Calculated properties

When the reaction Ru(tmm)(CO)3* → Ru(CH2C(CH)CH2)(CO)3* + H* on Ru(0001) precovered with 10.1 O per nm² (1.59 nm² cell, tmm: trimethylenemethane) is calculated with optB88-vdW//rev-vdW-DF2 (remark: the same calculation in rev-vdW-DF2 missed its lab check on clean surfaces' barriers), the activation energy from the adsorbed reactant is 1.04 eV, the transition-state energy relative to the gas-phase reactant is -0.40 eV and the ΔETS relative to the clean surface (gas-phase reference for both) is 2.33 eV.
When an O vacancy near the interfaces of HfO2 over SiO2 on Si(001) (1.3 Å into the amorphous SiO2 from interface 4, the lower (001) face of Si against SiO2, at a site bonded to 2 Si) is calculated with HISS (remark: one site in one model; shallow levels aren't counted), the stable charge state throughout the Si band gap is 0.00 e.
When the initial uptake of MoCl5 with no inhibitor on Ru(0001), with a full layer of H in fcc hollows versus amorphous SiO2 with 4.1 OH per nm² (precursor at 10 Pa) is calculated with transition-state theory on optB88-vdW//r2SCAN+rVV10 (no better than guessing on published processes) (remark: r2SCAN+rVV10 missed its lab check on sticking probabilities; first steps on ideal surfaces, not a film's selectivity; one patch of a glass that a learned potential made; the limits are for a further step that takes 1 s or no time; the slab has a lower form; this approach missed its lab check on selectivity; uptake on SiO2 may be too low), the lower limit of log10 of the uptake rate on H-covered Ru over that on SiO2 (250 °C) is -10.0, the lower limit of log10 of the uptake rate on H-covered Ru over that on SiO2 (400 °C) is -11.1, the lower limit of log10 of the uptake rate on H-covered Ru over that on SiO2 (550 °C) is -11.4, the upper limit of log10 of the uptake rate on H-covered Ru over that on SiO2 (250 °C) is -2.6, the upper limit of log10 of the uptake rate on H-covered Ru over that on SiO2 (400 °C) is -2.7 and the upper limit of log10 of the uptake rate on H-covered Ru over that on SiO2 (550 °C) is -2.4.
We ran HSE06 on r2SCAN+rVV10 geometries on ZrO2, tetragonal, S.G. P42/nmc (clamped to the polar phase's (011) plane at -1% biaxial strain, in its own lowest orientation) (remark: not checked against measurements) and found that its computed band gap is 5.70 eV.
When a Ga atom (with a share of the trapped electrons; neighbours O at 1.95, 1.98 and 2.02 Å; nearest metal In at 2.84 Å; 4.28 Å from the defect) at an O vacancy holding one H (charge -1; as H on metal; the missing O was bonded to 1 In and 2 Ga; nearest metals Ga at 1.6 Å, Ga at 2.2 Å, In at 2.5 Å, Ga at 2.7 Å and Ga at 3.5 Å) in amorphous In-Ga-Zn oxide (In:Ga:Zn = 2:3:1) is calculated with r2SCAN (remark: not checked against measurements; a learned potential made the glass; it may ionize in a larger cell; metals trap two of the electrons, and in HSE06 such forms are almost never as stable as charge +1; without the cell's charged background, about 0.2 eV higher per unit of positive charge; with the core hole its sign may differ), the initial-state Ga 1s core-level binding energy shift relative to the Ga average in the defect-free film is 0.12 eV and the initial-state ΔBE(Ga 1s) vs. the same atom without the defect is -0.12 eV.
We ran HSE06 on r2SCAN geometries on InAs (F-43m) with Be on 6.25% of the In sites (1.1×10²¹ cm⁻³) (periodic array of neutral dopants, at the undoped r2SCAN+rVV10 lattice, no spin-orbit coupling) (remark: this method missed its lab check) and found that its ΔEBM (pristine host, rigid-band model, equal hole density) is 0.592 eV, its conductivity effective mass of the undoped host with the same number of holes in the rigid-band model is 0.477 m0 and its unscreened free-carrier plasma energy from rigid emptying of the undoped host's valence bands to the same hole concentration is 1.79 eV.
We ran r2SCAN+rVV10 on a single Ru adatom on a single pseudomorphic layer of Pt on W(110) (remark: the added element's arrangement is assumed) and found that its shortest interatomic distance to Pt at the equilibrium adsorption site (lowest in energy) is 2.53 Å, its height h at the preferred adsorption site, above the top atom of the clean surface is 1.83 Å, its Bader charge at the preferred adsorption site is 0.32 e and its absolute value of the Hirshfeld-projected spin moment on the adatom, most stable site is 2.68 Bohr magnetons.
We ran HSE06 on polar orthorhombic (Pca2_1) ZrO2, Si on 6.25% of cation sites, uncompensated O vacancies on 3.12% of O sites (stress-free, one quasi-random Zr30Si2O62 cell) (remark: not checked against measurements) and found that its cell parameter a is 5.269 Å, its lattice constant b is 5.036 Å and its c-axis length is 5.048 Å.
We ran TASK on r2SCAN geometries on Ga-site-doped InGaZnO4 (R3m, Zr/(Zr + Ga) = 6.25 at.%, N_Zr = 7.7×10²⁰ cm⁻³) (crystal with Ga and Zn in separate layers, periodic array of neutral dopants, at the undoped r2SCAN lattice, no spin-orbit coupling) (remark: the same calculation in HSE06 missed its lab check) and found that its Drude effective mass in the c direction of the dopant-free host with the same number of electrons in rigid bands is 0.414 m0 and its basal-plane (⊥ c) electron conductivity mass of the pristine host under equivalent rigid-band n-type doping is 0.396 m0.
When a pair of C11b MoSi2(110) leads with 11.3 × 10¹⁴ atoms cm⁻² of Cl between them (listed from the bottom up, close-packed rows parallel) is calculated with LDA + Landauer transport (remark: the same calculation in r2SCAN missed its lab check on sharp joins of pure metals; an idealized interface; sensitive to the cell, as the crystal has few channels), the area-specific resistance is 73.2 fΩ m², the ⟨R⟩, average electron reflection probability is 89.9 % and the specific Landauer conductance (per unit area) is 0.01228 ×10¹⁵ S/m².
We ran PBE0-D3(BJ) on r2SCAN+rVV10 geometries on the reaction Si-O + HF → Si-F + H-O of one molecule with one Si-O bond in Si4O5N2 with an amorphous structure (at one 1.65 Å bond picked for a low product, with the attacked Si bonded to 2 O and 2 N, and the leaving O to 2 Si at an angle of 91° to the bond) (remark: a learned potential made the glass; the attacked bond doesn't fully break) and found that its computed band gap Eg at Γ for the transition structure is 6.08 eV and its computed Γ-point electronic gap of the cell in the reaction's final state is 6.08 eV.
We ran LAK ΔSCF on r2SCAN geometries on an O atom (neighbours Ga at 1.85 Å (which has 4 O), Ga at 1.88 Å (5 O), Zn at 1.94 Å (4 O)) in amorphous InGaZnO4 generated with a cooling rate of 3 K/ps (defect-free, quenched sample 1) (remark: not checked against measurements; a learned potential made the glass) and found that its ΔBE(O 1s) relative to the O mean in the defect-free film is 0.56 eV.
We ran harmonic transition-state theory on RPBE//rev-vdW-DF2 on the dissociation of Ta(CH3)3Cl* into Ta(CH3)3* and Cl* on N-terminated ε-TaN(10-11) and found that its log10 of the forward rate constant in s⁻¹ at 200 °C is 8.0, its log10 of the forward rate constant in s⁻¹ at 300 °C is 8.8, its log10 of the forward rate constant in s⁻¹ at 400 °C is 9.3 and its log10 of the reverse rate coefficient in s⁻¹ per surface site at 300 °C, for unit coverages of the reacting species is 4.3.
We ran RPBE//r2SCAN+rVV10 on the reaction F(g) → F(surface) on initially clean GaN(10-10) after adsorption of 18.3 F atoms per nm² (0.99 nm² cell) (remark: not checked against measurements; a rebuilt layer, which a real surface needn't reach) and found that its mean energy of reaction for building up this coverage from zero is -3.82 eV.
We ran ωB97M-V//ωB97X-D3(BJ) on gaseous HfCl2(NH3) (name: amminedichlorohafnium) and found that its Hf 5d contribution to the orbital occupied by the extra electron at the optimized anion geometry is 84 %, its Hf 6s contribution to the orbital occupied by the extra electron at the optimized anion geometry is 5 %, its residual weight of the relaxed anion's extra-electron orbital after projecting out the occupied free-atom shells is 9 % and its rms radius of the added electron's orbital at the anion equilibrium geometry is 1.6 Å.
When the intrinsic stacking fault (ISF) on (111) in beryllium selenide (F-43m, No. 216) is calculated with HSE06 on r2SCAN geometries, the fault energy per unit area is 36.8 mJ/m².
When the gas-phase dissociative ionization e⁻ + AlMe(OH) → Al(OH)⁺ + CH3 + 2 e⁻ is calculated with PBE0-D3(BJ)//ωB97X-D3(BJ) (remark: not checked against measurements), the minimum energy thermochemically required for the reaction at 0 K is 10.40 eV.
When the gas-phase dissociation AlBr3(thf) → AlBr2(thf) + Br (thf: tetrahydrofuran) is calculated with PBE0-D3(BJ)//ωB97X-D3(BJ) (remark: not checked against measurements), the BDE(0 K) is 4.48 eV.
We ran r2SCAN + Boltzmann transport with electron-phonon scattering on CrB-type SrSi (Cmcm) (axes c < a < b) (remark: this method missed its lab check on Hall coefficients for a constant mean free path; so anisotropic that a polycrystal's value can lie far from the mean; the functionals disagree on the Hall coefficient's sign) and found that its ordinary Hall coefficient R0 at 295 K in a weak field parallel to a (negative for electron-like carriers) is -18.5 ×10⁻¹⁰ m³/C, its ordinary RH (B ∥ b, B → 0, 295 K) is 24.5 ×10⁻¹⁰ m³/C, its normal Hall coefficient at 295 K in a weak magnetic field parallel to c (negative for n-type conduction) is -2.34 ×10⁻¹⁰ m³/C and its low-field ordinary Hall constant at 295 K, averaged over field directions (positive if hole-like) is 1.23 ×10⁻¹⁰ m³/C.
When P21/m AuAl(010) with a flat, clean surface (160 Å² surface cell, cell with β = 92°) is calculated with PBEsol + Boltzmann transport (remark: the same calculation in r2SCAN missed its lab check on pure metals), the diffuse scattering fraction 1 - p (0 for specular scattering) is 0.223, the Δρ·d per surface, thick-film limit, averaged over current directions is 4.47 μΩ cm nm, the one surface's contribution to (ρ − ρ0)d in a thick film with current along [100] is 6.26 μΩ cm nm, the added resistivity times thickness per surface of a thick film (current perpendicular to [100]) is 2.68 μΩ cm nm, the surface diffuseness 1 − p of the unrelaxed structure (0 = fully specular) is 0.220 and the excess resistivity × film thickness per surface, thick-film limit, assuming completely diffuse surface scattering is 20.07 μΩ cm nm.
We ran RPBE on rescaled r2SCAN geometries on a free-standing 0.76 nm diameter [0001] nanowire of MoP (P-6m2) (10 atoms per repeat, as Mo5P5) (remark: functionals differ widely on its moments) and found that its density of states at the Fermi level is 0.494 states/(eV atom).
We ran LDA on rescaled PBEsol geometries on iridium(100) (Fm-3m, No. 225) (unreconstructed) (remark: not checked against measurements) and found that its work function Φ is 5.90 eV. When Ir (fcc, Fm-3m) is measured, the work function is 5.67 eV ((100) face, field emission retarding potential).
We ran HSE06-D3(BJ)//r2SCAN+rVV10 on the reaction O-H* + Ru(cymene)(chd) → O-Ru(chd)(cymene·H)* (Ru(cymene)(chd) = (1,3-cyclohexadiene)(p-cymene)ruthenium) on methylated amorphous SiO2 (a model of SiOCH), with 2.8 Si-CH3 and 1.4 OH per nm² (1.45 nm² cell) (remark: not checked against measurements; one patch of a glass that a learned potential made; the slab may have a lower form) and found that its ΔE_rxn (separated reactants → adsorbed products) is -0.14 eV.
When an ordered monolayer of the phosphonic acid C12H27O3P (R-PO(OH)2 → RPO3* + H2, R = dodecyl) on pristine (0001) facet of Co is calculated with optB88-vdW on rev-vdW-DF2 geometries (remark: not checked against measurements; a small difference, which magnifies errors), the ΔE per added molecule (3.17 → 3.81 molecules/nm², ΔE < 0 favorable) is -0.9 eV and the ΔE per added molecule (3.81 → 4.76 molecules/nm², ΔE < 0 favorable) is -5.4 eV.
We ran HSE06 (partly with r2SCAN force constants) + T-matrix and Boltzmann transport on the Ga vacancy in gallium arsenide (charge -3, no free-carrier scattering) (remark: the same calculation in r2SCAN missed its lab check on dopants that give free carriers; the defect's scattering is probably a little low; the change in the bonds probably reaches beyond the atoms calculated; from a small supercell, whose images affect the defect strongly; a lower structure may have been missed; this charge state may not be the stable one) and found that its phonon thermal conductivity at 300 K and a defect density of 1 × 10¹⁷ cm⁻³ is 46.1 W m⁻¹ K⁻¹, its kL (300 K, defect conc. 1e18 cm⁻³) is 45.0 W m⁻¹ K⁻¹, its phononic thermal conductivity at 300 K with 1 × 10¹⁹ defects per cubic centimetre is 37.8 W m⁻¹ K⁻¹, its phonon thermal conductivity at 300 K and a defect density of 1 × 10²⁰ cm⁻³ is 19.4 W m⁻¹ K⁻¹ and its phonon heat conductivity for 1 × 10²¹ defects per cubic centimeter at 300 K is 6.71 W m⁻¹ K⁻¹.
When O-deficient orthorhombic Pca2_1 Hf0.5Zr0.5O2 with uncompensated vacancies on 3.12% of the O sites ((001) film at 0% biaxial strain, one quasi-random Hf16Zr16O62 cell, single domain, axis 1 the long one and 3 along the polarization as counted from fluorite) is calculated with LDA (remark: not checked against measurements), the piezoelectric modulus d33,f of a laterally clamped film along the surface normal is -5.76 pm/V.
When the gas-phase reaction Al(CH3)3 → Al(CH3)2 + CH3 is calculated with ωB97M-V//PBE0-D3(BJ) (remark: not checked against measurements), the ΔH_298K of reaction is 356.6 kJ mol⁻¹.
When Li3Au (Fm-3m, No. 225) (r2SCAN structure) is calculated with r2SCAN with spin–orbit coupling + Boltzmann transport with a constant relaxation time (remark: the same calculation in r2SCAN missed its lab check on Hall coefficients for a constant mean free path; the lattice has imaginary phonons at 295 K in one or more functionals; the mean Hall coefficient's sign depends on the scattering that is assumed), the ordinary low-field Hall coefficient RH at 295 K (negative for electrons) is 0.811 ×10⁻¹⁰ m³/C.
When the reaction Al(HCOO)2* + HCOOH(g) → Al(HCOO)3* + H* (on O) at a top Al atom (originally bonded to 3 O) on clean α-Al2O3(0001) (1.37 nm² cell) is calculated with RPBE//r2SCAN+rVV10 (remark: not checked against measurements), the reaction energy of the ligand uptake step is -1.44 eV.
We ran LDA on a 5-layer stack of WS2 in AbA BcB CbC AcA CaC stacking (sites lettered from the bottom, anions in capitals) (remark: not checked against measurements) and found that its distance between neighboring atomic planes at the interface of layers 1 and 2 from the bottom is 2.936 Å, its distance between neighboring atomic planes at the interface of layers 2 and 3 from the bottom is 2.951 Å, its distance between neighboring atomic planes at the interface of layers 3 and 4 from the bottom is 2.942 Å and its distance between neighboring atomic planes at the interface of layers 4 and 5 from the bottom is 2.949 Å.
We ran HSE06 on Pd on Si's site in diamond cubic Si (Fd-3m) (in its lowest form at each charge) and found that its Ω_rel for q = +1 with EF at the valence-band maximum is -1.2 Å³, its V_rel (q = +1, EF = CBM) is -4.0 Å³, its minimum dE_f/dε over defect orientations for biaxial tensile strain in the (001) plane, q = +1, EF at the VBM is -34 meV/%, its biaxial strain coefficient of the defect formation energy ((001) plane, tensile positive), highest value over all orientations, charge state +1, Fermi energy at the valence-band edge is 31 meV/%, its strain derivative of the defect formation energy for uniaxial stress along [110] (tensile strain positive), charge state +1, EF at the VBM, minimum over defect orientations is -67 meV/% and its upper limit over orientations of the formation energy vs. tensile strain slope, uniaxial stress along [110], charge +1, Fermi energy at the valence band edge is 35 meV/%.
We ran r2SCAN+rVV10 on a free-standing Hf0.5Zr0.5O2 slab (parent phase: monoclinic P21/c, orientation: (-111), cation layers: 5) (Hf and Zr in alternate planes, at -3% biaxial strain, bare) (remark: not checked against measurements) and found that its surface energy σ (mean of both faces, relative to the equally strained crystal) is 1.33 J/m^2, its relative energy (unstrained monoclinic P21/c bulk taken as zero) is 433.6 meV per cation, its E_rel of the parent bulk at equal strain (ref. unstrained bulk m-phase, P21/c) is 91.1 meV per cation and its abs. face-to-face vacuum-level offset is 0.08 eV.